Li4TaBiNb2O12 [#146], uniaxial strain ∥ [0001]: +3% | SevenNet-l3i5 (machine-learned potential) | strain energy per atom 5.087 meV per atom | stress along the uniaxial loading direction (positive for tension) 4.868 GPa
ordered Zr0.5Ti0.5O2 [#65], under biaxial strain of +3.6% in the (001) plane | DFT (LDA) (remark: doubtful) | strain energy per atom 31.50 meV per atom
HfNF [#2], under biaxial strain of +1% in the (001) plane | DFT-PBE | strain energy per atom 1.374 meV per atom | direction-averaged in-plane stress σ_ip (positive for tension) 1.871 GPa
Sr2ZnWO6 [#14], under biaxial strain of +1.5% in the (001) plane | WC | strain energy per atom 3.637 meV per atom | direction-averaged in-plane stress σ_ip (positive for tension) 3.092 GPa
cubic In2Ge2O7, +2.4% uniaxial deformation along [111], cell otherwise fixed | MACE-MPA-0 (machine-learned potential) | strain energy per atom 5.071 meV per atom | stress along the uniaxial loading direction (positive for tension) 5.792 GPa
Mo2SSe2Te [#156], [11-20]–[0001] shear strain: +4.5% | MACE-MPA-0+D3(BJ) (machine-learned potential) | strain energy per atom 0.731 meV per atom | shearing stress 0.246 GPa
Ba5In4S7Te4 [#44], under biaxial strain of +1% in the (001) plane | MACE-MPA-0+D3(BJ) (machine-learned potential) | strain energy per atom 1.277 meV per atom | direction-averaged in-plane stress σ_ip (positive for tension) 0.638 GPa
TiVCN [P4/mmm], +2% uniaxial strain along [001] | GFN1-xTB (tight binding) | strain energy per atom 3.917 meV per atom | stress along the uniaxial loading direction (positive for tension) 6.392 GPa
wurtzite CdTe [P63mc], +1.6% biaxial strain in the (0001) plane | DFT-PBE | strain energy per atom 1.472 meV per atom | direction-averaged in-plane stress σ_ip (positive for tension) 1.044 GPa
Ba2TiSnO6 [#123], +4.5% uniaxial deformation along [110], cell otherwise fixed | PET-OMat-S (machine-learned potential) | strain energy per atom 22.02 meV per atom | stress along the uniaxial loading direction (positive for tension) 10.76 GPa
ZnHgSSe [#25], under biaxial strain of -1.5% in the (001) plane | DFT-r2SCAN | strain energy per atom 2.187 meV per atom | direction-averaged in-plane stress σ_ip (positive for tension) -0.949 GPa
CdCl2 [#166], +1.5% (0001) biaxial strain, out-of-plane dimension fixed | r²SCAN+D3(BJ) | strain energy per atom 1.866 meV per atom | direction-averaged in-plane stress σ_ip (positive for tension) 1.177 GPa
CsRbGe2Cl6 [#6], +1.6% uniaxial deformation along [100], cell otherwise fixed | SevenNet-0 (machine-learned potential) | strain energy per atom 0.443 meV per atom | stress along the uniaxial loading direction (positive for tension) 0.241 GPa
ordered Ge0.25Si0.75O2 [#12], under biaxial strain of -0.5% in the (100) plane | CHGNet 0.3.0 (machine-learned potential) | strain energy per atom 0.582 meV per atom | direction-averaged in-plane stress σ_ip (positive for tension) -2.097 GPa
LaYO3 [#156], uniaxial strain ∥ [1-100]: -1.2% | SevenNet-0 (machine-learned potential) | strain energy per atom -0.040 meV per atom | stress along the uniaxial loading direction (positive for tension) -0.004 GPa
BaMg2P2 [#164], under biaxial strain of +1.2% in the (10-10) plane | DFT-PBE | strain energy per atom 2.431 meV per atom | direction-averaged in-plane stress σ_ip (positive for tension) 1.272 GPa
Ga3Al2As4Sb [R3m], -0.8% biaxial strain in the (0001) plane | DFT-PBEsol | strain energy per atom 1.460 meV per atom | direction-averaged in-plane stress σ_ip (positive for tension) -1.161 GPa
ordered Ge0.25Si0.75 [#63], +4.5% uniaxial deformation along [001], cell otherwise fixed | GFN1-xTB (tight binding) | strain energy per atom 18.40 meV per atom | stress along the uniaxial loading direction (positive for tension) 5.428 GPa
alpha-Ti, +2.4% (0001) biaxial strain, out-of-plane dimension fixed | MEAM (force field) | strain energy per atom 14.79 meV per atom | direction-averaged in-plane stress σ_ip (positive for tension) 5.289 GPa
chalcopyrite MgSiN2 [I-42d], -2.25% uniaxial strain along [110], other dimensions held | DFT-PBE | strain energy per atom 5.614 meV per atom | stress along the uniaxial loading direction (positive for tension) -7.319 GPa
yavapaiite-type BaGeP2O8, -3% uniaxial deformation along [100], cell otherwise fixed | CHGNet 0.3.0 (machine-learned potential) | strain energy per atom 3.791 meV per atom | stress along the uniaxial loading direction (positive for tension) -3.063 GPa
GaAl5P3As3 [#156], +2% (0001) biaxial strain, out-of-plane dimension fixed | GFN1-xTB (tight binding) | strain energy per atom 8.390 meV per atom | direction-averaged in-plane stress σ_ip (positive for tension) 2.913 GPa
SrFe2HfO6 [R3], +3% biaxial strain in the (0001) plane | MACE-MPA-0 (machine-learned potential) | strain energy per atom 20.12 meV per atom | direction-averaged in-plane stress σ_ip (positive for tension) 8.660 GPa
ordered Ge0.5Si2.5N4 [#6], under biaxial strain of -1.5% in the (001) plane | PET-OMAD-S (machine-learned potential) | strain energy per atom 6.478 meV per atom | direction-averaged in-plane stress σ_ip (positive for tension) -6.501 GPa
CsCl-type RuAl, under biaxial strain of -1.2% in the (001) plane | MACE-MPA-0 (machine-learned potential) | strain energy per atom 5.046 meV per atom | direction-averaged in-plane stress σ_ip (positive for tension) -4.970 GPa
RuPdGe2 [#31], under biaxial strain of -1.5% in the (100) plane | RPBE | strain energy per atom 6.112 meV per atom | direction-averaged in-plane stress σ_ip (positive for tension) -4.047 GPa
TiCl4 [#13], under biaxial strain of -1.6% in the (001) plane | PBE+D3(BJ) | strain energy per atom 1.497 meV per atom | direction-averaged in-plane stress σ_ip (positive for tension) -0.406 GPa
Ba2ZrTiO6 [#123], uniaxial strain ∥ [110]: -1.5% | rigid-ion Morse (force field) | strain energy per atom 2.459 meV per atom | stress along the uniaxial loading direction (positive for tension) -3.811 GPa
Ba2SrTi3O9 [Amm2], -2.25% uniaxial strain along [100] | rigid-ion Morse (force field) (remark: doubtful) | strain energy per atom 3.050 meV per atom | stress along the uniaxial loading direction (positive for tension) -3.534 GPa
zinc-blende Si0.5Ge0.5, under biaxial strain of +1.2% in the (110) plane | Tersoff (force field) | strain energy per atom 3.562 meV per atom | direction-averaged in-plane stress σ_ip (positive for tension) 2.193 GPa
Cu2ScAlO4 [P-6m2], +3% biaxial strain in the (11-20) plane | rigid-ion Morse (force field) | strain energy per atom 24.45 meV per atom | direction-averaged in-plane stress σ_ip (positive for tension) 10.77 GPa
W5Mo2 [#69], under biaxial strain of -1.5% in the (001) plane | PET-OMat-S (machine-learned potential) | strain energy per atom 11.35 meV per atom | direction-averaged in-plane stress σ_ip (positive for tension) -7.821 GPa